formula; case; functional; remark; initial-state O 1s binding-energy shift (relative to its element's mean in the defect-free film) [eV]; initial-state O 1s binding-energy shift (relative to the same atom without the defect) [eV]
amorphous InGaZnO_x (In/Ga/Zn molar ratio 1/4/1); "O atom (bonded to 2 Ga; to 1 In and 2 Ga without the defect; 3.87 Å from the defect) at interstitial H (charge -1; as a hydroxyl; nearest metals Ga at 2.3 Å, Zn at 2.6 Å, Ga at 2.6 Å, In at 2.8 Å and Zn at 2.9 Å)"; r²SCAN; "not checked against measurements; a learned potential made the glass; metals trap two of the electrons, and in HSE06 such forms are almost never as stable as charge +1; includes a lasting rearrangement of the glass; without the cell's charged background, about 0.2 eV higher per unit of positive charge; with the core hole its sign may differ"; -0.51; -1.39
amorphous InGaZnO_x (In/Ga/Zn molar ratio 1/3/2); "O atom (bonded to 1 In and 2 Ga; 3.69 Å from the defect) at an O vacancy holding one H (charge +1; as H on metal; the missing O was bonded to 2 Ga and 1 Zn; nearest metals Ga at 1.8 Å, Zn at 2.0 Å, Ga at 2.8 Å, Zn at 3.3 Å and Ga at 3.5 Å)"; r²SCAN; "not checked against measurements; a learned potential made the glass; includes a lasting rearrangement of the glass; without the cell's charged background, about 0.2 eV higher per unit of positive charge; with the core hole its sign may differ"; 0.02; 0.06
a-In-Ga-O (cation ratio In:Ga = 1:1); "O atom (bonded to 2 In and 2 Ga; to 2 In and 1 Ga without the defect; 3.44 Å from the defect) at an O vacancy with one H 3.3 Å away (charge -1; as H on metal; the missing O was bonded to 1 In and 2 Ga; the metals nearest to the vacant site are In at 1.5 Å, Ga at 1.7 Å, Ga at 2.7 Å, Ga at 3.5 Å and In at 3.7 Å)"; r²SCAN; "not checked against measurements; a learned potential made the glass; metals trap two of the electrons, and in HSE06 such forms are almost never as stable as charge +1; without the cell's charged background, about 0.2 eV higher per unit of positive charge; with the core hole its sign may differ"; 0.06; -0.09
amorphous InGaZnO_x (In/Ga/Zn molar ratio 2/3/1); "O atom (bonded to 2 In and 2 Ga; 3.81 Å from the defect) at interstitial H (charge -1; as a hydroxyl; nearest metals Ga at 2.3 Å, Ga at 2.3 Å, Ga at 2.7 Å, In at 2.8 Å and In at 2.9 Å)"; r²SCAN; "not checked against measurements; a learned potential made the glass; metals trap two of the electrons, and in HSE06 such forms are almost never as stable as charge +1; without the cell's charged background, about 0.2 eV higher per unit of positive charge; with the core hole its sign may differ"; 0.00; 0.46
amorphous InGaZnO_x (In/Ga/Zn molar ratio 4/1/1); "O atom (bonded to 2 In, 1 Ga and 1 Zn; 3.47 Å from the defect) at an O vacancy (charge 0; the missing O was bonded to 2 In, 1 Ga and 1 Zn; nearest metals Zn at 1.7 Å, Ga at 1.7 Å, In at 2.4 Å, In at 2.4 Å and Ga at 3.3 Å)"; r²SCAN; "not checked against measurements; a learned potential made the glass; with the core hole its sign may differ"; 0.55; -0.09
low-density amorphous InGaZnO₄ (4.75 g/cm³); "O atom (bonded to 1 In and 2 Ga; 3.68 Å from the defect) at an O vacancy holding one H (charge -1; as H on metal; the missing O was bonded to 3 In; nearest metals In at 1.7 Å, In at 1.7 Å, In at 2.2 Å, Zn at 3.1 Å and Zn at 3.3 Å)"; r²SCAN; "not checked against measurements; a learned potential made the glass; it may ionize in a larger cell; metals trap two of the electrons, and in HSE06 such forms are almost never as stable as charge +1; without the cell's charged background, about 0.2 eV higher per unit of positive charge; with the core hole its sign may differ"; -0.30; -0.25
a-In-Ga-O (cation ratio In:Ga = 1:5); "O atom (neighbours Ga at 1.81 Å (which has 4 O), Ga at 2.01 Å (6 O), In at 2.22 Å (3 O); 3.68 Å from the defect) at an O vacancy holding one H (charge -1; as H on metal; the missing O was bonded to 1 In and 2 Ga; nearest metals Ga at 1.6 Å, Ga at 2.0 Å, In at 2.2 Å, Ga at 3.3 Å and Ga at 3.3 Å)"; r²SCAN; "not checked against measurements; a learned potential made the glass; metals trap two of the electrons, and in HSE06 such forms are almost never as stable as charge +1; without the cell's charged background, about 0.2 eV higher per unit of positive charge; with the core hole its sign may differ"; -0.44; -0.42
a-Ga-Zn-O (cation ratio Ga:Zn = 1:2); "O atom (bonded to 1 Ga and 2 Zn; 3.17 Å from the defect) at an O vacancy holding two H (charge +2; as one H on metal and a hydroxyl; the missing O was bonded to 1 Ga and 3 Zn; nearest metals Ga at 1.7 Å, Zn at 2.3 Å, Zn at 2.8 Å, Zn at 3.0 Å and Zn at 3.4 Å)"; r²SCAN; "not checked against measurements; a learned potential made the glass; without the cell's charged background, about 0.2 eV higher per unit of positive charge; with the core hole its sign may differ"; 0.24; 0.32
amorphous In-Zn oxide (In:Zn = 2:1); "O atom (bonded to 4 In; 3.32 Å from the defect) at interstitial H (charge +1; as a hydroxyl; nearest metals Zn at 2.4 Å, In at 2.6 Å, In at 2.8 Å, In at 2.9 Å and In at 3.0 Å)"; r²SCAN; "not checked against measurements; a learned potential made the glass; the structure isn't a minimum in HSE06; without the cell's charged background, about 0.2 eV higher per unit of positive charge; with the core hole its sign may differ"; 0.13; 0.11
a-In-Ga-O (cation ratio In:Ga = 2:1); "O atom (bonded to 2 In and 1 Ga; 2.94 Å from the defect) at an O vacancy holding one H (charge -1; as H on metal; the missing O was bonded to 2 In and 2 Ga; nearest metals In at 1.9 Å, Ga at 2.1 Å, In at 2.2 Å, Ga at 2.3 Å and Ga at 3.4 Å)"; r²SCAN; "not checked against measurements; a learned potential made the glass; it may ionize in a larger cell; metals trap two of the electrons, and in HSE06 such forms are almost never as stable as charge +1; includes a lasting rearrangement of the glass; without the cell's charged background, about 0.2 eV higher per unit of positive charge; with the core hole its sign may differ"; -0.81; -0.14
amorphous In-Zn oxide (In:Zn = 1:3); "O atom (bonded to 4 Zn; 3.59 Å from the defect) at an O vacancy (charge +2; the missing O was bonded to 2 In and 2 Zn; nearest metals In at 2.4 Å, In at 2.5 Å, Zn at 2.5 Å, Zn at 2.9 Å and Zn at 2.9 Å)"; r²SCAN; "not checked against measurements; a learned potential made the glass; without the cell's charged background, about 0.2 eV higher per unit of positive charge; with the core hole its sign may differ"; -0.03; -0.02
amorphous In-Ga oxide (In:Ga = 1:2); "O atom (of a hydroxyl; neighbours Ga at 1.96 Å (which has 4 O), Ga at 2.23 Å (5 O), In at 2.38 Å (6 O); H at 0.970 Å; 0.97 Å from the defect) at an O vacancy holding two H (charge +2; as one H on metal and a hydroxyl; the missing O was bonded to 3 Ga; nearest metals Ga at 1.8 Å, Ga at 2.3 Å, Ga at 2.7 Å, Ga at 3.0 Å and Ga at 3.0 Å)"; r²SCAN; "not checked against measurements; a learned potential made the glass; without the cell's charged background, about 0.2 eV higher per unit of positive charge; with the core hole its sign may differ"; 0.90; 1.73